Calculated properties

CdCN₂ (cadmium cyanamide) (R-3m, no. 166), (10-14) face, N termination above CdC; r2SCAN; surface energy: 0.81 J/m2
La₂Ni₂Zn₃Al (010) (Cm, no. 8), La₂Ni₂Zn₃Al termination above La₂Ni₂Zn₃Al; r2SCAN; surface energy: 1.36 J/m2
Sb2O3 (Pccn), (100) surface, ending in Sb over O; r2SCAN; surface energy: 0.12 J/m2
SrZn₂Sn₂ (100) (P2₁/m, no. 11), Sn termination above SrZnSn; r2SCAN; surface energy: 0.66 J/m2
BiCoSeO₆ (10-10) (P-31c, no. 163), Co (out of CoSe) termination above a half layer of O, a half layer of O, Se (out of CoSe) and Bi₂O₄; r²SCAN+U; surface energy: 1.16 J/m2
wurtzstannite Cu₂MnGeS₄ (010), 2 S termination above 2 Cu; r2SCAN; surface energy: 0.26 J/m2
YSn₂ (001) (Cmcm, no. 63), YSn₂ termination above YSn₂; r2SCAN; surface energy: 0.99 J/m2
Ba₂ErCl₇ (102) (P2₁/c, no. 14), 2 Cl termination above Cl; r²SCAN+rVV10; surface energy: 0.34 J/m2
Y3ScO6 (Cmc21), (100) surface, ending in Y over 2 O; r2SCAN; surface energy: 1.53 J/m2
K₃BP₂ (110) (C2/c, no. 15), KP termination above K; r²SCAN+rVV10; surface energy: 0.35 J/m2
CsYMo2O8 (P2/c), (100) surface, ending in half a plane of Cs over O; r2SCAN; surface energy: 0.20 J/m2
Sr₃Ga₂As₄ (10-1) (C2/c, no. 15), Ga termination above As; r²SCAN+rVV10; surface energy: 0.59 J/m2
CuNiF₆ (01-12) (R-3, no. 148), a half layer of F termination above 2 F and CuNi; r²SCAN+U; surface energy: 0.73 J/m2
TlScMo2O8 (P-3m1), (10-12) surface, ending in O over O; r2SCAN; surface energy: 0.31 J/m2
Ni₃Cu (111) (Pm-3m, no. 221), Ni₃Cu termination above Ni₃Cu; r2SCAN; surface energy: 1.98 J/m2
MgHg₂S₃ (100) (Imm2, no. 44), MgHg₂S₃ termination above MgHg₂S₃; r²SCAN+rVV10; surface energy: 0.50 J/m2
CuCrHfS4 (Imma), (110) surface, ending in half a plane of Cu over S; r2SCAN; surface energy: 0.69 J/m2
GdO₂ (110) (C2/m, no. 12), O termination above Gd; r2SCAN; surface energy: 1.50 J/m2
B11 TiAu (P4/nmm), (101) surface, ending in Ti over Au; r2SCAN; surface energy: 1.98 J/m2
TiGeO₄ (010) (Cmmm, no. 65), O termination above TiGeO₂; r2SCAN; surface energy: 1.12 J/m2
Ba₆As₃P (001) (P2₁/c, no. 14), a half layer of Ba₂As₂ termination above 2 Ba; r²SCAN+rVV10; surface energy: 0.76 J/m2
GeTe (Pnma), (101) surface, ending in Ge over Ge; r²SCAN+rVV10; surface energy: 0.37 J/m2
HoNiGe₂ (001) (Cmcm, no. 63), HoNiGe₂ termination above HoNiGe₂; r2SCAN; surface energy: 1.06 J/m2
Y5SbTe5 (C2/m), (010) surface, ending in Y5SbTe5 over Y5SbTe5; r²SCAN+rVV10; surface energy: 0.54 J/m2